Simulation summary

| compound | space group | theory | result |
|---|---|---|---|
| KRh2As2 | I4/mmm | DFT-r2SCAN | Drude plasma frequency 3.4 eV; RMS Fermi speed 0.57 ×10⁶ m/s; D(EF) including both spins 0.29 per eV per atom; dimensionless electron–phonon coupling (EPC) strength λ 0.25; electron–phonon transport coupling constant λtr 0.25; phonon energy at 50% of the integrated transport EPC strength λtr 16 meV |
| 1T-RhTe2 | - | DFT-r2SCAN | ħω_p,a 5.4 eV; c-axis plasma frequency 3.9 eV |
| CrB-type VB | Cmcm | DFT-r2SCAN | Drude plasma frequency 4.2 eV; RMS Fermi speed 0.45 ×10⁶ m/s; ω_log 43 meV; ħω̄_2 50 meV; Eliashberg function moment 2∫ω α²F(ω) dω 500 meV²; λ-weighted median phonon energy 40 meV |
| Pd4Au3In | I4/mmm | PBEsol+SOC | Drude plasma frequency 4.0 eV; RMS Fermi speed 0.72 ×10⁶ m/s; ω_log 11 meV; ħω̄_2 14 meV; Eliashberg function moment 2∫ω α²F(ω) dω 14 meV²; λ-weighted median phonon energy 12 meV |
| ScTe2 | Immm | DFT-r2SCAN | ħω_p,a 2.4 eV; b-axis plasma energy 6.4 eV; c-axis plasma frequency 0.96 eV |
| Pd2As | Cmc2_1 | DFT-r2SCAN | Drude plasma frequency 2.9 eV; RMS Fermi speed 0.43 ×10⁶ m/s; ω_log 6.8 meV; ħω̄_2 11 meV; Eliashberg function moment 2∫ω α²F(ω) dω 67 meV²; λ-weighted median phonon energy 6.1 meV |
| Ti3GaC2 MAX phase | - | DFT-r2SCAN | Drude plasma frequency 3.6 eV; RMS Fermi speed 0.47 ×10⁶ m/s; D(EF) including both spins 0.28 per eV per atom; dimensionless electron–phonon coupling (EPC) strength λ 0.23; electron–phonon transport coupling constant λtr 0.27; phonon energy at 50% of the integrated transport EPC strength λtr 23 meV |
| mitrofanovite Pt3Te4 | R-3m | PBEsol+SOC | Drude plasma frequency 4.3 eV; RMS Fermi speed 0.72 ×10⁶ m/s; D(EF) including both spins 0.32 per eV per atom; dimensionless electron–phonon coupling (EPC) strength λ 0.29; electron–phonon transport coupling constant λtr 0.27; phonon energy at 50% of the integrated transport EPC strength λtr 12 meV |
| Tb3Cu4Si4 | Immm | DFT-r2SCAN | ħω_p,a 3.9 eV; b-axis plasma energy 3.0 eV; c-axis plasma frequency 2.4 eV |
| PtSbSe | P213 | DFT-r2SCAN | Drude plasma frequency 3.4 eV; RMS Fermi speed 0.44 ×10⁶ m/s; D(EF) including both spins 0.48 per eV per atom; dimensionless electron–phonon coupling (EPC) strength λ 0.49; electron–phonon transport coupling constant λtr 0.49; phonon energy at 50% of the integrated transport EPC strength λtr 13 meV |
| Ba2PtCu | R3m | PBEsol+SOC | Drude plasma frequency 3.1 eV; RMS Fermi speed 0.35 ×10⁶ m/s; D(EF) including both spins 1.04 per eV per atom; dimensionless electron–phonon coupling (EPC) strength λ 0.35; electron–phonon transport coupling constant λtr 0.36; phonon energy at 50% of the integrated transport EPC strength λtr 7.8 meV |
| CaScPt2 | P4/mmm | PBEsol+SOC | ħω_p,a 6.0 eV; c-axis plasma frequency 6.0 eV |